antipolar orthorhombic Pbca Hf0.5Zr0.5O2 with a calcium cation fraction of 3.12% and a compensating oxygen-vacancy concentration of 1.56% of O sites, Zr16Hf15CaO63 SQS supercell, one configuration, matched to the polar phase's (111) plane at +1% biaxial strain, own lowest-energy orientation
functional: DFT (LDA)
remark: not checked against measurements
shortest pseudocubic lattice parameter: 5.006 Å
intermediate pseudocubic lattice parameter: 5.054 Å
longest pseudocubic lattice parameter: 5.224 Å

missing oxygen atom in amorphous In-Ga-Zn oxide with In, Ga and Zn in the atomic ratio 2:1:2, N = 161 atoms, sample 3
functional: r2SCAN + transition-state theory
remark: a learned potential made the glass; not checked against measurements
E_a(D) of the defect (q = +2, 100–400 °C): 1.31 eV
log10 of the frequency factor D_0 for diffusion in cm²/s, charge +2, 100–400 °C: -2.2

disordered RuO2 layer on Ru(0001), with 3.8 OH per nm² (a model of ruthenium's native oxide), reaction HfCl4 → HfCl3* + Cl* at a full inhibitor layer of bis(dimethylamino)dimethylsilane (bound by SiMe2(NMe2)2 + H* → SiC4H12N* + C2H7N; 1.9 per nm²), less one molecule per cell,, 1.57 nm² cell
functional: r2SCAN+rVV10
remark: not checked against measurements; one patch of a glass that a learned potential made
TS energy relative to separated reactants: -2.08 eV
barrier height measured from the adsorbed state: 0.01 eV
shift of the transition-state energy by the inhibitor, inhibited less uninhibited surface, each at its best site: 0.12 eV
reaction energy with the products still adsorbed, referenced to the separated reactants: -3.04 eV

orthorhombic Hf0.5Zr0.5O2 between W(001) electrodes with 6.0 more O per nm², O atom (bonded to 1 Al at 1.82 Å, 1 W at 2.13 Å and 1 Zr at 2.18 Å; bonded to the added Al; 2.0 Å into the orthorhombic Hf0.5Zr0.5O2 from the electrode's outer plane that the polarization points towards) at Al on Zr's site (3.1 Å into the orthorhombic Hf0.5Zr0.5O2 from the electrode's outer plane that the polarization points towards) in a stack
functional: r2SCAN ΔSCF
remark: atoms' shifts narrowly missed their lab check; one small model of the interface; the stack has a lower, rebuilt form
ΔBE (O 1s, same atom, with defect minus without): -0.16 eV

gas-phase dissociative electron attachment e⁻ + SnMe3(NEt2) → SnMe2(NEt2)⁻ + CH3
functional: B2GP-PLYP-D3(BJ)//ωB97X-D3(BJ)
remark: not checked against measurements
0 K thermochemical limit for the reaction: 1.08 eV

HF adsorbed on RhSi(011) (MnP type, b < a < c setting) with Si termination
functional: rev-vdW-DF2
change in zero-point energy upon adsorption: 0.03 eV
net atoms-in-molecules (AIM) charge of the adsorbate: -0.10 e
adsorption-induced work function change at a coverage of one adsorbate per 1.58 nm²: 0.34 eV
largest harmonic frequency of the adsorbed species: 3446 cm^-1

glassy phosphosilicate network of composition Si32P4O74 with 0.125 P atoms per Si, reaction P-O + NH3 → P-NH2 + H-O of one molecule with one P-O bond, attack on the P of an PO4 unit at one 1.58 Å bond chosen for a low saddle point, leaving O shared by 2 P with a bridging angle of 132°
functional: r2SCAN+rVV10
remark: the glass is a bond-switching model; rough, as the saddle's unstable mode wasn't resolved
zero-point energy (ZPE) contribution to the transition state energy, referenced to the isolated molecule and the empty glass: 0.14 eV

otherwise H-passivated Si(110) surface, reaction SiH3CH3(g) → SiH2CH3* + H* (dissociative adsorption; SiH2CH3 goes to the Ge atom and H to the Si atom) at two bonded surface atoms (bare Si and bare Ge), cell cross-section 1.25 nm² parallel to the surface
functional: rev-vdW-DF2//r2SCAN+rVV10
remark: not checked against measurements
E_ads of the unreacted molecule (negative = bound): -0.47 eV
product energy referenced to the separated reactants: -1.82 eV